Calculated properties

PBEsol on HSE06 geometries gives silver incorporated on the germanium sublattice in rutile GeO<sub>2</sub> (charge -1, spin 1, about D2h symmetry, nucleus: Ag with 6 O at 2.04 to 2.06 Å, part of the defect and with the most spin) a local spin population from Voronoi analysis of 0.841 electrons.
optB88-vdW//rev-vdW-DF2 gives cyclo[CCHCHCHCH](ads) → cyclo[CCCHCHCH](ads) + H(ads) over Al/Cu-terminated θ-CuAl<sub>2</sub>(101) (remark: the same calculation in rev-vdW-DF2 missed its lab check) an activation energy from the adsorbed reactant of 1.40 eV.
LAK with a full core hole on r2SCAN geometries gives an O atom (neighbours Ga at 1.85 Å (which has 5 O), Ga at 1.85 Å (4 O), Ga at 1.98 Å (5 O)) in amorphous oxide of In and Ga in the atomic ratio 1:2 (quenched sample no. 2, free of defects, convolved with a 1 eV broadening function, energies calibrated on the observed peak of ZnO) (remark: not checked against measurements; a learned potential made the glass) an O K-edge XAS peak cross-section (1st of 4 peaks) of 1.20 Mb, a σ<sub>peak</sub> (O K-edge, 2nd of 4 peaks) of 0.98 Mb, an oxygen K-edge X-ray absorption cross section at peak 3 of 4 of 0.63 Mb and a photoabsorption cross-section σ at O K-edge peak 4 of 4 of 0.33 Mb.
DFT-r2SCAN predicts that an O atom (bonded to 4 In; 2.71 Å from the defect) at an O vacancy (charge +2; the missing O was bonded to 3 In; nearest metals In at 2.4 Å, In at 2.5 Å, Zn at 2.8 Å, In at 3.2 Å and In at 3.4 Å) in amorphous In-Zn oxide (In:Zn = 2:1) (remark: such values missed their lab check; a learned potential made the glass) has a ¹⁷O quadrupolar coupling constant C_Q of 1.95 MHz and an electric-field-gradient (EFG) asymmetry η of 0.83.
RPBE//rev-vdW-DF2 gives the surface reaction N<sub>2</sub>O_ads → NO_ads + N_ads on Mo(110) with 8.9 × 10¹⁴ cm⁻² of preadsorbed Cl (periodic surface cell of 1.12 square nanometres) (remark: the layer rearranges into a higher form than its reference, and a lower one may exist; an adsorbed state may be short-lived; the reactant is unbound in this method, so this means little) an activation energy from the adsorbed reactant of 0.39 eV.
G0W0@ωB97X-D3(BJ)//ωB97X-D3(BJ) gives gaseous ZnEt2(PMe3) (name: diethyl(trimethylphosphine)zinc) (remark: not checked against measurements) an ionisation energy of occupied level 14, counted from the highest, degenerate levels grouped of 15.2 eV, an ionisation energy of occupied level 15, counted from the highest, degenerate levels grouped of 15.2 eV, an ionisation energy of occupied level 16, counted from the highest, degenerate levels grouped of 15.3 eV, an ionisation energy of occupied level 17, counted from the highest, degenerate levels grouped of 15.3 eV, an ionisation energy of occupied level 18, counted from the highest, degenerate levels grouped of 15.8 eV and an ionisation energy of occupied level 19, counted from the highest, degenerate levels grouped of 18.2 eV.
CCSD(T) with measured sublimation enthalpies and rev-vdW-DF2's formation energy of the solid predicts that the reaction Ti(CH3)Cl3(g) + Si2Cl6(g) + 5 H2(g) → TiSi2(s) + CH4(g) + 9 HCl(g) has a 298 K reaction enthalpy of 4.93 eV.
HSE06 on r2SCAN geometries predicts that an In atom (bonded to 6 O at 2.14 to 2.30 Å) in amorphous oxide of In and Zn in the atomic ratio 1:3 (undefected host, quenched structure no. 7) (remark: such values missed their lab check, which had only other elements; a learned potential made the glass) has a nuclear quadrupole interaction constant C_Q(¹¹⁵In) of -183 MHz.
r2SCAN on HSE06 geometries predicts that zirconium incorporated on the yttrium sublattice neighboring an yttrium vacancy defect in bixbyite Y<sub>2</sub>O<sub>3</sub> (charge -1, spin 1/2, on the Y site with 6 O at a mean 2.28 Å and the Y site with 6 O at a mean 2.28 Å, about C1 symmetry, nucleus: O with 3 Y at 2.28 to 2.40 Å, with the most spin) (remark: this charge is never the stable one; in a test radical the isotropic part was over 25% off the all-electron value) has an a<sub>iso</sub>(¹⁷O) of -85.2 MHz and an anisotropic ¹⁷O hyperfine coupling constant b (A∥ = a + 2b) of -114 MHz.
r2SCAN+rVV10 gives polar orthorhombic (Pca21) HfO2 with La on 12.5% of the cation sites and compensating vacancies on 3.12% of the O sites, with the dopants filling adjacent cation planes in turn, normal to the polar phase's b axis (stress-free, Hf28La4O62 cell, uniform polarization reversal with oxygen crossing the cation planes, through Pbcm) (remark: this method missed its lab check; includes an atom's hop to another site; real films switch at far lower fields) an intrinsic coercive field from the maximum slope of the switching path, forward of 20.5 MV/cm and a homogeneous-switching coercive field from the path's steepest slope, backward of 15.3 MV/cm.
HSE06 on r2SCAN geometries gives InAs in F-43m (under uniaxial tension along [211], all other stress components relaxed) (remark: on a coarse k-mesh that may miss the band edges) a bandgap at the r2SCAN peak stress of 0.00 eV.
LDA on r2SCAN+rVV10 geometries predicts that a free-standing θ-Al<sub>2</sub>O<sub>3</sub>(010) slab (C2/m) with 10 cation layers (Miller indices referred to a 11.8 × 2.9 × 5.6 Å cell, 3 H<sub>2</sub>O adsorbed per 64 Å² surface cell on each side) (remark: not checked against measurements) has an excess energy over the bulk corundum-type α phase (space group R-3c) and isolated H<sub>2</sub>O at 0 K of 197.3 meV per cation and a relative energy of the source crystal with respect to bulk corundum-type α (R-3c) of 127.8 meV per cation.